CsTlHgS2 (P2/c) / r2SCAN+rVV10 shifted to the HSE06 gap / index of refraction at 589 nm for light polarized 16° from the c-axis: 2.59 / index of refraction at 589 nm along a principal axis tilted 27° from a: 2.69 / n (E ∥ b, λ = 589 nm): 2.88